{"compound": "atomic O adsorbed on bare monoclinic WO3(001)", "system": "coverage 0.92 per nm²", "method": "r2SCAN+rVV10", "remark": "not checked against measurements", "adsorption energy, defined as E(adsorbate/surface) − E(surface) − E(free adsorbate) [eV]": -1.88, "energy of adsorption from half an isolated O₂ molecule [eV]": 0.96}
{"compound": "WCoB", "space_group": "Pnma, orthorhombic", "system": "crystal structure from r2SCAN, cell edges b, a, c in order of increasing length", "method": "HSE06", "ballistic conductance per unit area across the (001) plane [×10¹⁵ S/m²]": 0.170, "ballistic conductance per unit area across the (100) plane [×10¹⁵ S/m²]": 0.172, "ballistic conductance per unit area across the (010) plane [×10¹⁵ S/m²]": 0.239, "ballistic conductance per unit area across the (110) plane [×10¹⁵ S/m²]": 0.226, "ballistic conductance per unit area across the (101) plane [×10¹⁵ S/m²]": 0.178, "ballistic conductance per unit area across the (011) plane [×10¹⁵ S/m²]": 0.234}
{"compound": "cubic Y₂O₃", "space_group": "Ia3̄, cubic", "system": "Wᵢ", "method": "r²SCAN", "distance between W and its nearest neighbor O in the +6 charge state [angstrom]": 1.92, "distance between W and its nearest neighbor O in the +5 charge state [angstrom]": 1.96, "distance between W and its nearest neighbor O in the +4 charge state [angstrom]": 2.02, "distance between W and its nearest neighbor O in the +3 charge state [angstrom]": 2.13, "distance between W and its nearest neighbor O in the +2 charge state [angstrom]": 2.17, "distance between W and its nearest neighbor O in the +1 charge state [angstrom]": 2.23}
{"compound": "iPrOH adsorbed on a free monolayer of MoS2", "system": "undissociated, 0.72 molecules/nm²", "method": "ωB97M-V//r2SCAN+rVV10", "remark": "not checked against measurements", "adsorption energy, defined as E(adsorbate/surface) − E(surface) − E(free adsorbate) [eV]": -0.38}
{"compound": "CH₃O* → HCHO* + H* on Mo(321)", "method": "RPBE//rev-vdW-DF2", "remark": "not checked against measurements", "ΔEr (each adsorbed species calculated separately) [eV]": 0.10}
{"compound": "bond scission in a free Si(SiH₃)F molecule to form SiF and SiH₃", "method": "CCSD(T)//ωB97X-D3(BJ)", "remark": "not checked against measurements", "bond cleavage energy at 0 K [eV]": 2.39}
{"compound": "the reaction OSiO* → SiO* + O* on Al/Ni-terminated NiAl(110)", "method": "rev-vdW-DF2", "remark": "not checked against measurements", "ΔEr (each adsorbed species calculated separately) [eV]": 0.70}
{"compound": "amorphous InGaZnO4", "system": "O atom (of a hydroxyl; neighbours Zn at 1.99 Å (which has 5 O), Ga at 2.01 Å (5 O), Zn at 2.25 Å (4 O); H at 0.989 Å; 0.99 Å from the defect) at interstitial H (charge +1; as a hydroxyl; nearest metals Ga at 2.5 Å, Zn at 2.5 Å, Zn at 2.7 Å, Ga at 2.7 Å and Ga at 2.8 Å), 1 eV broadening, energy scale calibrated to ZnO's measured peak", "method": "LAK with a full core hole on r2SCAN geometries", "remark": "not checked against measurements; a learned potential made the glass; includes a lasting rearrangement of the glass", "O K-edge XAS peak cross-section (1st of 2 peaks) [Mb]": 0.91, "O K-edge absorption cross section at the 2nd of 2 peaks [Mb]": 1.35}
{"compound": "one Ag atom on free-standing pristine monolayer 1H-TaS2", "system": "where it lands", "method": "rev-vdW-DF2", "Bader charge on the Ag atom [e]": 0.49, "μ_Ag (Hirshfeld) [μ_B]": 0.00, "total magnetisation [μ_B]": 0, "shortest Ag-S distance [angstrom]": 2.54, "shortest Ag-Ta distance [angstrom]": 3.16}
{"compound": "organosilicate glass (SiCOH) with two methyl groups to three Si (modelled as Si27C18O45H54)", "system": "one Xe atom, at one cell's bottleneck, centred 2.39 Å from the nearest atom of the undisturbed glass, closest contact Xe to H 2.91 Å", "method": "r2SCAN+rVV10", "remark": "not checked against measurements; the glass is a bond-switching model", "Ea for permeation (highest transition state on the easiest route through the glass vs. the free gas) [eV]": 0.41, "migration barrier from the lowest-energy site to the highest saddle point on the most favorable path through the glass [eV]": 0.64, "change in the permeation barrier due to zero-point motion [eV]": 0.01}
{"compound": "gas-phase dissociative electron attachment e⁻ + In(allyl)Me2 → InMe2 + allyl⁻", "method": "B2GP-PLYP-D3(BJ)//ωB97X-D3(BJ)", "remark": "not checked against measurements", "0 K thermochemical threshold energy [eV]": 1.63}
{"compound": "4H-SiC", "system": "Wᵢ, total magnetization (μB): 0 for q = +2, 1 for q = +1", "method": "r²SCAN", "ΔQ (+2/+1) [amu^½ Å]": 2.68, "ΔR_max between charge states +2 and +1 [angstrom]": 0.32}
{"compound": "reaction C6H6* → cyclo[CCHCHCHCHCH]* + H* on Si-terminated tetragonal MoSi2(112) precovered with 16.9 Si per nm²", "system": "surface cell area 1.24 nm²", "method": "harmonic transition-state theory on rev-vdW-DF2", "remark": "this method missed its lab check on clean surfaces' barriers; the layer has a lower arrangement that the search missed; the surface itself rearranges; counts from the reactant's rearranged layer; the top may be too high, as its layer is in a higher form than the reactant's", "log10 of the reactive uptake coefficient per gas-surface collision at T = 300 °C": -9.2}
{"compound": "H2 adsorbed on Al/Sc-terminated Al3Sc(111) precovered with 13.8 Al per nm²", "system": "1.16 nm² cell", "method": "RPBE//rev-vdW-DF2", "remark": "the same calculation in rev-vdW-DF2 missed its lab check on clean surfaces; it binds differently on the clean surface", "ΔΔE_ads vs. clean surface (positive = weaker binding) [eV]": 0.09}
{"compound": "monoclinic HfO₂", "system": "C_O-Lu_Hf pair, charge +3, at a 3-fold site of O, C1 symmetry, local vibrational mode: the 2nd highest of 3, an asymmetric O-C-O stretch", "method": "r²SCAN", "remark": "its lab check passed, but had no case like this; the structure may be metastable in r2SCAN", "harmonic vibrational frequency shift on substituting ¹³C for the defect's ¹²C [cm⁻¹]": -30.4, "Δω_harm (¹⁶O → ¹⁸O at an O site 1.33 Å from the defect C) [cm⁻¹]": -15.9}
{"compound": "α-quartz SiO₂", "system": "Be_Si, total magnetization (μB): 1 for q = -1, 0 for q = -2", "method": "HSE06", "ΔQ (-1/-2) [amu^½ Å]": 3.32, "ΔR_max between charge states -1 and -2 [angstrom]": 0.37}
{"compound": "S + Cu system (two neutral atoms in free space)", "system": "lowest state found, φ defined by V(r) = (Z_1Z_2e²/4πε_0r)φ(r)", "method": "scalar-relativistic r2SCAN", "remark": "not checked against measurements", "screening function at r = 0.2 Å": 0.264, "screening function at r = 0.25 Å": 0.206, "screening function at r = 0.3 Å": 0.161, "screening function at r = 0.35 Å": 0.126, "screening function at r = 0.4 Å": 0.0998, "screening function at r = 0.45 Å": 0.0808}
{"compound": "α-Si₃N₄", "system": "Tiᵢ", "method": "r2SCAN with HSE06 band edges", "remark": "a lower state may be missing; such peaks were too low in GaN", "emission peak energy for radiative hole capture in charge state +1 [eV]": 3.05}
{"compound": "clean Ru(0001)", "system": "reaction HfCp(NMe2)3 → C11H22HfN3* + H* (by C-H scission; HfCp(NMe2)3 = (cyclopentadienyl)tris(dimethylamido)hafnium) at a full inhibitor layer of ethanol (bound by EtOH → C2H5O* + ½ H2; 5.7 per nm²), at a gas pressure of 10 Pa, in a 1.57 nm² simulation cell", "method": "transition-state theory on rev-vdW-DF2//r2SCAN+rVV10", "remark": "not checked against measurements; an unconfirmed saddle; the inhibitors move aside, over an unknown barrier; with estimated vibrations", "Arrhenius activation energy at 250 °C, relative to the adsorbed state [eV]": 1.61, "base-10 logarithm of the unimolecular rate constant from the adsorbed state in s⁻¹ at 250 °C": -7.2, "log10 of the reactive sticking coefficient at 250 °C": -22.0}
{"compound": "gaseous SiH3(NMe2)", "system": "name: (dimethylamino)silane", "method": "ωB97X-D3(BJ)", "shortest Si–H bond length (central atom to ligand) [angstrom]": 1.486, "max. central atom-ligand distance d(Si-H) [angstrom]": 1.497, "Si-N internuclear distance [angstrom]": 1.718, "narrowest H–Si–H angle [deg]": 107, "maximum H-Si-H angle [deg]": 111, "smallest angle between Si–H and Si–N bonds at the same Si atom [deg]": 108}
{"compound": "additional Ba atom in carbon-doped oxide (SiCOH) with one methyl per Si atom", "system": "total cell charge +1, mean over cells of the lowest-energy site", "method": "r²SCAN", "remark": "this method missed its lab check; the glass is a bond-switching model", "d_min(Ba–X), X = any neighbouring atom [angstrom]": 2.81}
{"compound": "the gas-phase reaction MoOF4 + Si(OH)2(OSiH3)2 → Mo(OSi(OH)(OSiH3)2)(OH)F4", "system": "second reactant: a molecular model of a geminal silanol; surface modeled: silica", "method": "ωB97X-D3(BJ)", "reaction entropy change ΔS at 298 K and a pressure of 1 bar [J/(mol K)]": -189.4, "ΔZPE of reaction [kJ mol⁻¹]": 6.4}
{"compound": "gaseous SiCl2(thf)", "system": "name: dichloro(tetrahydrofuran)silicon", "method": "ωB97M-V//ωB97X-D3(BJ)", "energy change on structural relaxation of the cation after vertical ionization [eV]": -0.90}
{"compound": "gaseous GaCl3(PMe3)", "system": "name: trichloro(trimethylphosphine)gallium", "method": "binary-encounter-Bethe (BEB) theory on Hartree-Fock orbitals with an ωB97M-V threshold", "remark": "not checked against measurements", "electron-impact ionization rate constant (Maxwellian EEDF, Te = 2 eV) [m³/s]": 4e-16, "electron-impact ionization rate constant (Maxwellian EEDF, Te = 3 eV) [m³/s]": 3.8e-15, "electron-impact ionization rate constant (Maxwellian EEDF, Te = 5 eV) [m³/s]": 2.8e-14, "electron-impact ionization rate constant (Maxwellian EEDF, Te = 10 eV) [m³/s]": 1.5e-13}
{"compound": "hydrogen-free silicon oxycarbide glass with 9 atomic percent carbon (simulated as Si₄₂C₁₀O₆₄)", "system": "one CH4 molecule, lowest-energy solute site in one amorphous cell, centred 3.35 Å from the nearest atom of the solute-free host, minimum solute–host separation r(H–O) = 3.01 Å", "method": "rev-vdW-DF2 on r2SCAN+rVV10 geometries", "remark": "not checked against measurements; the glass is a bond-switching model", "insertion energy (from the gas phase, negative when bound) [eV]": -0.36}
{"compound": "amorphous Al2O3 with 7.2 OH per nm²", "system": "full inhibitor layer of benzotriazole (bound by benzotriazole + OH* → C6H4N3* + H2O), 1.11 nm² cell, 3.6 molecules per nm²", "method": "optB88-vdW//r2SCAN+rVV10", "remark": "r2SCAN+rVV10 missed its lab check on layers' densities and losses; one patch of a glass that a learned potential made; the slab has a lower form", "mean energy of reaction per molecule [eV]": -0.60, "ΔE for re-adding the most weakly bound molecule to the layer [eV]": -0.38}
{"compound": "silicon nitride wet-etch step in which H2O cleaves the Si-N bond of the model cluster Si(NH₂)₂F-NHSiH₃ in aqueous solution", "system": "neat H₂O, associative path, 6 added explicit H₂O", "method": "ωB97M-V/C-PCM//B3LYP-D4", "remark": "this method missed its lab check", "Gibbs free energy of the reactant complex relative to the separated reactants at 25 °C [kJ mol⁻¹]": 24.5, "ΔG_TS1 relative to the sum of the isolated reactants (Si–O bond making, T = 25 °C) [kJ mol⁻¹]": 45.2, "Gibbs free energy of the first intermediate (adduct) relative to the separated reactants at 25 °C [kJ mol⁻¹]": 38.2, "ΔG of the second intermediate vs. separated reactants (adduct, 25 °C) [kJ mol⁻¹]": 65.1, "ΔG(INT3, adduct) vs. separated reactants at 25 °C [kJ mol⁻¹]": -17.8, "Gibbs free energy of the fourth transition state (H transfer) relative to the separated reactants at 25 °C [kJ mol⁻¹]": 39.1}
{"compound": "amorphous In-Ga-Zn-O (In:Ga:Zn = 5:1:3)", "system": "In atom (bonded to 6 O; 3.46 Å from the defect) at interstitial H (charge -1; as H on metal; nearest metals Zn at 1.7 Å, In at 2.0 Å, In at 3.0 Å, Zn at 3.1 Å and In at 3.5 Å)", "method": "HSE06 on r2SCAN geometries", "remark": "such values missed their lab check, which had only other elements; a learned potential made the glass; usually not the lowest form at this charge", "¹¹⁵In NQCC (C_Q) [MHz]": -145}
{"compound": "the reaction C2H4* → CH2CH* + H* on Sc/Si-terminated ScSi(010) (axes c < a < b)", "method": "RPBE//rev-vdW-DF2", "Ea from the adsorbed reactant [eV]": 0.97, "transition-state energy relative to the gas-phase reactant [eV]": 0.62}
{"compound": "gaseous SiHF", "system": "name: fluorosilylene", "method": "ωB97X-D3(BJ)", "zero-point energy EZP [eV]": 0.232}
{"compound": "[Pb(HO₂)(OH)(H₂O)₂] species in an aqueous medium", "system": "distorted seesaw, singlet, ligand bound by 1 O, protonated at O; ligand, in any protonation state: peroxide", "method": "ωB97M-V/SMD//B3LYP-D4 with no outer waters", "IAO charge on Pb [e]": 1.23, "net charge on the HO₂ ligand from IAO population analysis [e]": -0.77, "IAO charge on the hydroxide ligand [e]": -0.61, "average net charge per water ligand from IAO population analysis [e]": 0.08, "intrinsic atomic orbital (IAO) charge of the most positive hydrogen [e]": 0.423}
{"compound": "(101̄0) face of GaN with one F adsorbed on each topmost Ga site and one H on each topmost N site", "system": "etch step *NH + HF(g) → F (on 1 Ga) + *NH-H (HF splitting its H-F bond), 0.99 nm² surface cell", "method": "HSE06-D3(BJ)//r2SCAN+rVV10", "remark": "not checked against measurements", "activation barrier relative to the adsorbed reactants [eV]": 1.86, "TS energy relative to isolated reactants [eV]": 1.32, "reverse activation energy [eV]": 0.40}